Within r²SCAN+U, the (110) surface plane of cubic SrMn3O4 (P-43m, no. 215) is found to have an E_vac − E_VBM of 3.63 eV.